{"formula": "Zr5C4Cl2", "sg": "#164", "xc": "r²SCAN, from the optical spectrum", "plasma frequency of the conduction electrons [eV]": 2.66}
{"formula": "SrNi2As", "sg": "R-3m", "case": "(11-26) surface, no spin", "xc": "PBEsol", "vacuum work function [eV]": 3.39}